PBEsol run on As₂CaLaPt₂ (P-3m1, #164) finished: atomic volume = 21 Å^3/atom
HSE06 run on Br₂Cl₄InLiNa₂ (P1, #1) finished: calculated minimum direct band gap = 4.663 eV
r2SCAN run on SSc₂Se₂ (Immm, #71) finished: atomic volume = 23 Å^3/atom
PBEsol run on ordered Ba₀.₅Ca₀.₅InAlTe₄ (P422, #89), -3% biaxial strain in the (001) plane finished: strain energy = 10.78 meV atom⁻¹, average in-plane normal stress (+ tensile, − compressive) = -1.807 GPa
PET-MAD-S 1.6 (machine-learned potential) run on GePdSr₂ (Amm2, #38) finished: ΔH_f = -0.7 eV per atom
HSE03 run on Hg3Se2Te (Imm2) finished: calculated bandgap = 0.0 eV
r²SCAN+D4 run on As₃Mg₄Rb (P4/mmm, #123) finished: calculated bandgap = 1.5 eV
HSE06 run on ordered PbSbO₂I₀.₅Br₀.₅ (Pm, #6) finished: ρ = 6.327 g/cm³, mean nearest-neighbour distance = 2.291 angstrom, lattice constant a = 7.403 angstrom, b-axis lattice constant = 4.161 angstrom, unit-cell edge length c = 8.121 angstrom, lattice parameter β (conventional cell) = 103.0 deg